Simulation summary

Within DSH, the point defect Nb_In in 3R-copper indium oxide (25% Nb doping) (remark: doubtful: the moment doesn't fit the electron count, so bands are partly filled on this k-mesh) is found to have a net μ_spin per cell of 1.778 Bohr magnetons and a maximum local spin moment of 1.141 Bohr magnetons.
Within r2SCAN, Mo substituting for Al in double perovskite Sr2AlTaO6 (Fm-3m) (1 in 4) is found to have a net μ_spin per cell of 3 Bohr magnetons and a maximum local spin moment of 2.178 Bohr magnetons.
The point defect V_Ba⁰ in Sn₂BaF₅I (Pmma) (supercell of 36 atoms) was studied in optPBE-vdW (remark: doubtful: the moment doesn't fit the electron count, so bands are partly filled on this k-mesh), where its net μ_spin per cell equals 1.209 Bohr magnetons and its maximum local spin moment equals 0.155 Bohr magnetons.
The point defect As_O (site 2 of 3) in double perovskite tricalcium tellurate (1 out of 24) was studied in MGGAC, where its net μ_spin per cell equals 1.01 Bohr magnetons and its maximum local spin moment equals 0.371 Bohr magnetons.
The point defect Ga_Sb in Sr₂Sb (I4/mmm) (1 out of 10) was studied in PBEsol (remark: doubtful: the moment doesn't fit the electron count, so bands are partly filled on this k-mesh), where its net μ_spin per cell equals 1 Bohr magnetons and its maximum local spin moment equals 0.027 Bohr magnetons.
The point defect Mn_Ru in RuCa₃NaO₆ (R-3c) (1 out of 4) was studied in vdW-DF2 (remark: not the ground state), where its net μ_spin per cell equals 11 Bohr magnetons and its maximum local spin moment equals 2.549 Bohr magnetons.
As substituting for Se in Ca2SeTe (P4/mmm) (25% As) was studied in r2SCAN+D3(BJ)-ATM, where its net μ_spin per cell equals 0.942 Bohr magnetons.
The point defect Mn_Ru in RuNa₄H₆ (R-3c) (1 out of 4) was studied in DD-PBE0, where its net μ_spin per cell equals 1 Bohr magnetons and its maximum local spin moment equals 1.156 Bohr magnetons.
A neutral K interstitial in K2SrSnBr6 (R3) (30-atom cell) was studied in PBEsol+D3(BJ), where its net μ_spin per cell equals 1 Bohr magnetons and its maximum local spin moment equals 0.614 Bohr magnetons.
The point defect Pbᵢ⁰ in OsPbBaO₆ (P312) (supercell of 27 atoms) was studied in mBEEF, where its net μ_spin per cell equals 2 Bohr magnetons and its maximum local spin moment equals 0.454 Bohr magnetons.
The point defect Pb_In in InMgF₅ (C2/c) (1 out of 4) was studied in AM05, where its net μ_spin per cell equals 1 Bohr magnetons and its maximum local spin moment equals 0.329 Bohr magnetons.
Within PBEsol, Ca substituting for Ti in ramsdellite TiO2 (Pnma) (6.25% Ca) (remark: doubtful: the moment doesn't fit the electron count, so bands are partly filled on this k-mesh) is found to have a net μ_spin per cell of 1.101 Bohr magnetons and a maximum local spin moment of 0.083 Bohr magnetons.